{"compound": "Ca-doped SrTiO₃ perovskite (4 Ca replacing Sr per 8 f.u.)", "system": "one quasi-random cell, (001) film at +3% biaxial strain, space group Pm", "method": "PBEsol", "remark": "not checked against measurements; for one orientation of the dopants", "average biaxial stress (+ tensile, − compressive) [GPa]": 4.6}